DFT results

| compound | case | theory | remark | result |
|---|---|---|---|---|
| gaseous CH2NHMe | name: methylaminomethyl radical | CCSD(T)//ωB97X-D3(BJ) | not checked against measurements | VIE 6.46 eV |
| gaseous Nb(OMe) | name: methoxoniobium | B2GP-PLYP-D3(BJ)//ωB97X-D3(BJ) | not checked against measurements | VIE 6.47 eV; ionization energy (adiabatic) 5.97 eV; vertical electron affinity 0.57 eV; electron affinity (adiabatic) 0.61 eV; VDE (anion) 0.63 eV |
| gaseous V(NEtMe) | name: (ethylmethylamido)vanadium | CCSD(T)//ωB97X-D3(BJ) | not checked against measurements | VIE 6.14 eV; adiabatic ionisation energy to the rearranged cation 5.80 eV; vertical electron affinity 0.62 eV; electron affinity (adiabatic) 0.73 eV; VDE (anion) 0.78 eV |
| gaseous SnH2(NH2)2 | name: diamidodihydridotin | CCSD(T)//ωB97X-D3(BJ) | not checked against measurements | VIE 9.11 eV; ionization energy (adiabatic) 8.59 eV |
| gaseous GeCl(OEt) | name: chloro(ethoxo)germanium | PBE0-D3(BJ)//ωB97X-D3(BJ) | not checked against measurements | VIE 10.01 eV; ionization energy (adiabatic) 9.39 eV; vertical electron affinity 0.50 eV; electron affinity (adiabatic) 0.85 eV; VDE (anion) 1.26 eV |
| gaseous In(CF3) | name: (trifluoromethyl)indium | ωB97M-V//ωB97X-D3(BJ) | not checked against measurements | VIE 8.76 eV; ionization energy (adiabatic) 8.11 eV; vertical electron affinity 0.68 eV; electron affinity (adiabatic) 0.76 eV; VDE (anion) 0.81 eV |
| gaseous HCOOH | name: formic acid | r²SCAN-D4//ωB97X-D3(BJ) | this method's mean absolute error is over its lab check's limit | VIE 11.25 eV |
| gaseous MnO2F | name: fluorodioxomanganese | B2GP-PLYP-D3(BJ)//ωB97X-D3(BJ) | not checked against measurements; the double hybrid and the other functionals disagree; a ground state's spin is unsure; spin-contaminated | VIE 12.90 eV; electron affinity (adiabatic) 2.27 eV |
| gaseous AlMe(SH) | name: methyl(sulfanyl)aluminium | B2GP-PLYP-D3(BJ)//ωB97X-D3(BJ) | not checked against measurements | VIE 7.48 eV; ionization energy (adiabatic) 6.65 eV; vertical electron affinity 0.96 eV; electron affinity (adiabatic) 1.34 eV; VDE (anion) 1.64 eV |
| gaseous ZrOF2 | name: difluorooxozirconium | r²SCAN-D4//ωB97X-D3(BJ) | not checked against measurements | VIE 11.13 eV; ionization energy (adiabatic) 10.32 eV; vertical electron affinity 1.52 eV; electron affinity (adiabatic) 1.66 eV; VDE (anion) 1.73 eV |
| gaseous BHEt | name: ethylhydridoboron | PBE0-D3(BJ)//ωB97X-D3(BJ) | not checked against measurements | VIE 7.96 eV |
| gaseous GaBr | name: gallium monobromide | CCSD(T)//ωB97X-D3(BJ) | - | VIE 9.66 eV |
| gaseous SiF2I | name: difluoroiodosilyl radical | ωB97M-V//ωB97X-D3(BJ) | not checked against measurements | VIE 9.16 eV; vertical electron affinity 2.03 eV; electron affinity (adiabatic) 3.01 eV; VDE (anion) 3.55 eV |
| gaseous IBr | name: iodine monobromide | PBE0-D3(BJ)//ωB97X-D3(BJ) | not checked against measurements | VIE 9.61 eV; ionization energy (adiabatic) 9.59 eV; electron affinity (adiabatic) 2.62 eV |
| gaseous GeCl4(PMe3) | name: tetrachloro(trimethylphosphine)germanium | ωB97M-V//ωB97X-D3(BJ) | not checked against measurements | VIE 9.48 eV; adiabatic IP (cation fragments into a weakly bound complex) 7.43 eV; vertical electron affinity 0.62 eV; electron affinity (adiabatic) 1.79 eV; VDE (anion) 2.86 eV |
| gaseous CHFBrI | name: bromofluoroiodomethane | r²SCAN-D4//ωB97X-D3(BJ) | this method's mean absolute error is over its lab check's limit | VIE 9.60 eV |
| gaseous ScCl2(SMe) | name: dichloro(methanethiolato)scandium | B2GP-PLYP-D3(BJ)//ωB97X-D3(BJ) | not checked against measurements | VIE 9.50 eV; ionization energy (adiabatic) 8.91 eV; vertical electron affinity 1.25 eV; electron affinity (adiabatic) 1.49 eV; VDE (anion) 1.73 eV |
| gaseous SnCl2(OMe) | name: dichloro(methoxo)tin | CCSD(T)//ωB97X-D3(BJ) | not checked against measurements | VIE 9.14 eV; ionization energy (adiabatic) 8.27 eV; vertical electron affinity 3.04 eV; electron affinity (adiabatic) 3.87 eV; VDE (anion) 4.48 eV |
| gaseous Hf(vinyl)4 | name: tetravinylhafnium | ωB97M-V//ωB97X-D3(BJ) | not checked against measurements | VIE 9.41 eV; adiabatic ionisation energy to the rearranged cation 5.60 eV; electron affinity (adiabatic) 0.27 eV; VDE (anion) 0.59 eV |
| gaseous ClO | name: chlorine monoxide | ωB97M-V//ωB97X-D3(BJ) | not checked against measurements | VIE 10.99 eV; vertical electron affinity 2.03 eV; VDE (anion) 2.33 eV |
| gaseous LaOF | name: fluorooxolanthanum | r²SCAN-D4//ωB97X-D3(BJ) | not checked against measurements | VIE 8.78 eV; ionization energy (adiabatic) 8.47 eV; vertical electron affinity 0.81 eV |
| gaseous AlH3(NEtMe2) | name: (ethyldimethylamine)trihydridoaluminium (DMEAA) | PBE0-D3(BJ)//ωB97X-D3(BJ) | not checked against measurements | VIE 9.40 eV; ionization energy (adiabatic) 8.28 eV |
| gaseous RuO2Br | name: bromodioxoruthenium | B2GP-PLYP-D3(BJ)//ωB97X-D3(BJ) | not checked against measurements | VIE 9.99 eV; vertical electron affinity 2.85 eV; electron affinity (adiabatic) 3.15 eV; VDE (anion) 3.15 eV |
| gaseous InI2 | name: indium diiodide | PBE0-D3(BJ)//ωB97X-D3(BJ) | not checked against measurements | VIE 8.06 eV; ionization energy (adiabatic) 7.41 eV; electron affinity (adiabatic) 3.19 eV |